HSEsol gives a vacancy–Si defect pair (V_In–Si_Ga) in IGZO [P2/m, no. 10] (with its cations ordered, in its lowest form at each charge) (remark: the supercell may bias an open shell's anisotropy; not checked against measurements) a lowest principal value of the elastic dipole tensor for q = -1, E_F = E_VBM (positive = expansive) of -6.5 eV, a middle eigenvalue of the elastic dipole tensor, charge state -1, E_F at the valence band maximum (positive for lattice expansion) of -6.2 eV and a highest principal component of the elastic dipole tensor, P_max (charge state -1, Fermi level at the valence band maximum, positive for expansion of the host) of 1.7 eV.

DD-r²SCAN gives interstitial Au in monoclinic HfO2 [P21/c] (in its lowest form at each charge) (remark: not checked against measurements) a lowest principal value of the elastic dipole tensor for q = +1, E_F = E_VBM (positive = expansive) of 10.6 eV, a middle eigenvalue of the elastic dipole tensor, charge state +1, E_F at the valence band maximum (positive for lattice expansion) of 14.5 eV and a highest principal component of the elastic dipole tensor, P_max (charge state +1, Fermi level at the valence band maximum, positive for expansion of the host) of 23.4 eV.

HSE06 gives Al on Si's site next to B on Si's site in diamond cubic Si [Fd-3m] (in its lowest form at each charge) (remark: the pair may not be bound) a lowest principal value of the elastic dipole tensor for q = -2, E_F = E_VBM (positive = expansive) of -8.2 eV, a middle eigenvalue of the elastic dipole tensor, charge state -2, E_F at the valence band maximum (positive for lattice expansion) of -8.2 eV and a highest principal component of the elastic dipole tensor, P_max (charge state -2, Fermi level at the valence band maximum, positive for expansion of the host) of -7.3 eV.

r2SCAN predicts that a Pt interstitial defect (Ptᵢ) in 4H-silicon carbide [P6₃mc, no. 186] (in its lowest form at each charge) (remark: not checked against measurements) has a lowest principal value of the elastic dipole tensor for q = +2, E_F = E_VBM (positive = expansive) of 22.2 eV, a middle eigenvalue of the elastic dipole tensor, charge state +2, E_F at the valence band maximum (positive for lattice expansion) of 34.2 eV and a highest principal component of the elastic dipole tensor, P_max (charge state +2, Fermi level at the valence band maximum, positive for expansion of the host) of 35.8 eV.

r2SCAN gives an As dopant on an Al site (As_Al) in wurtzite aluminum nitride (in its lowest form at each charge) (remark: not checked against measurements) a minimum principal component of the elastic dipole tensor for q = 0 (positive = expansive) of 5.6 eV, a middle principal value of the elastic dipole tensor P_ij at q = 0 (positive = expands the crystal) of 5.6 eV and an elastic dipole tensor, max. principal value (q = 0, > 0 for expansion) of 16.8 eV.

HSE06 gives a Co dopant on an Al site (Co_Al) in α-alumina (in its lowest form at each charge) (remark: not checked against measurements) a minimum principal component of the elastic dipole tensor for q = 0 (positive = expansive) of -0.2 eV, a middle principal value of the elastic dipole tensor P_ij at q = 0 (positive = expands the crystal) of -0.1 eV and an elastic dipole tensor, max. principal value (q = 0, > 0 for expansion) of -0.1 eV.